orthorhombic Na₃GaSiO₅ (Pna2₁) by r2SCAN => magnetic moment 0.00 μB/atom
orthorhombic Mn₂SbN₃ (Cmc2₁) by r2SCAN+rVV10 => cell volume per atom 13.4 Å3/atom
cubic Sr₃AsBr₃ (Pm3̄m) by PBE => cell volume per atom 35.5 Å3/atom
tetragonal Th₂N₂Te (I4/mmm) by optB86b-vdW => density ρ 9.46 g/cm^3; vs expt.: density = 9.44 g/cm³ ((Na0.25Bi0.75)2O2Cl type, X-ray density)
BaSrSi (Pnma), element: H by r2SCAN => calculated electronic band gap with the voids filled by H atoms 0.32 eV
cubic Ba₂BiAt (Fd3̄m) by r2SCAN+rVV10 => magnetic moment 0.00 μB/atom
cubic CsNiBr₃ (Pm3̄m) by r2SCAN+rVV10 => site magnetic moment (max.) 1.46 Bohr magnetons, spontaneous magnetization 0.00 T, FM stabilisation energy against the most favourable competing order -229 meV per magnetic atom
TiCrRuGe (F-43m) by PBE => cell volume per atom 13.9 Å3/atom
monoclinic MnO(SeO₃) (P2₁/m) by r2SCAN+rVV10 => magnetic moment 0.00 μB/atom
Mg2SiS4 (Fd-3m) by r2SCAN => cell volume per atom 18.8 Å3/atom
ZrTi (P6/mmm) by r2SCAN => cell volume per atom 20.6 Å3/atom
α-Sn (Fd-3m) by r2SCAN => magnetic moment 0.00 μB/atom